Q: What does DFT-r2SCAN give for Mn₂Pd (Pmma)?
A: The average volume per atom is 14.7 Å³ per atom.

Task: estimate the r2SCAN+rVV10 result for Ca₂SnS₄ (I4̄2d) (no spin).
Answer: density 2.91 g cm⁻³ and cohesive energy (E_coh) 4.47 eV per atom
As measured, Ca2SnS4 (orthorhombic, Pnma) has a density of 2.9256 g/cm³ (calculated from X-ray cell).

Q: What does DFT-r2SCAN give for MgTi₇O₁₂ (C2/c)?
A: The density is 4.32 g cm⁻³, the signed distance to the hull of all other phases (positive above) is 44 meV atom⁻¹, the cohesive energy (E_coh) is 6.57 eV per atom and the total density of states (TDOS) at EF is 0.46 per eV per atom.

Task: estimate the DFT-r2SCAN result for NbGe5 (Cmcm).
Answer: density 6.38 g cm⁻³, signed distance to the hull of all other phases (positive above) 213 meV atom⁻¹, cohesive energy (E_coh) 4.26 eV per atom and total density of states (TDOS) at EF 0.40 per eV per atom

Task: estimate the DFT-r2SCAN result for Sc₂NbO₅ (P2₁/c).
Answer: magnetic moment per atom 0.00 μB/atom

Task: estimate the r2SCAN+rVV10 result for C₃Sb₄ (P1̄).
Answer: density 5.56 g cm⁻³, signed distance to the hull of all other phases (positive above) 27 meV atom⁻¹, cohesive energy (E_coh) 4.87 eV per atom and total density of states (TDOS) at EF 0.05 per eV per atom

Q: What does DFT-r2SCAN give for In₂Ga₃N₅ (P2₁)?
A: The heat of formation is -0.41 eV per atom.

Task: estimate the DFT-r2SCAN result for the (110) surface of Na2CdZnBr4 (I-42m).
Answer: surface energy 0.07 J m-2

Task: estimate the DFT-r2SCAN result for ScCuSi (202̄1) (P6̄2m).
Answer: E_vac − EF 4.05 eV

Q: What does r2SCAN+rVV10 give for Y₈C₃N (R3̄m)?
A: The largest local moment is 0.04 μB, the saturation magnetization is 0.06 T and the magnitude of the spin polarization at the Fermi level is 8 %.

Q: What does DFT-HSE06 give for SnPO₃Cl₃ (P1̄)?
A: The theoretical direct gap Eg^dir is 4.96 eV.

Task: estimate the AFQMC on cohesion (against r2SCAN) result for CuGa₂AsSe₂ (I4̄m2).
Answer: auxiliary-field quantum Monte Carlo correction to the cohesive energy 0.05 eV per atom

Task: estimate the PBEsol+DMFT at 600 K with a fixed double counting, paramagnetic result for Co2As (Pnma) (double counting: fixed, kelvin: 600).
Answer: paramagnetic DMFT band gap 0.0 eV, DMFT mass renormalization 1.70, DMFT-calculated electronic heat capacity coefficient per f.u. 17.6 mJ/(mol K²), largest PM-state long-lived site magnetic moment along one axis calculated with DMFT 0.50 μB and largest DMFT instantaneous on-site magnetic moment (z component) 1.49 μB

Q: What does DFT-r2SCAN give for HfVZn₂ (R3m)?
A: The density is 9.61 g cm⁻³, the signed distance to the hull of all other phases (positive above) is 12 meV atom⁻¹, the cohesive energy (E_coh) is 3.70 eV per atom and the total density of states (TDOS) at EF is 0.49 per eV per atom.

Task: estimate the r2SCAN+rVV10 result for SbPS4 (P21).
Answer: density 3.16 g cm⁻³ and cohesive energy (E_coh) 3.40 eV per atom

Task: estimate the DFT-r2SCAN result for TiO₂ (P4₂/nmc).
Answer: magnetic moment per atom 0.00 μB/atom